Simulation summary

| Compound | Symmetry | System | Functional | Result |
|---|---|---|---|---|
| (11-20) Pb2SnSTe2 surface | #164 | 8.8-Å-thick slab | HSEsol | ionization energy 4.79 eV |
| (101) Zr3RuFe2 surface | #123 | 9.0-Å-thick slab | PBEsol+DMFT | largest lasting moment of a d shell in the paramagnet 0.570 μB; largest instantaneous moment of a d shell 1.816 μB; mass enhancement of the quasiparticles 1.384 |
| (010) ordered Cd0.4Hg0.2Zn0.4S surface | #8 | 7.9-Å-thick slab | HSEsol | ionization energy 6.56 eV |
| UNiO4 | #74 | - | TM | largest spin moment on one atom 1.559 μB |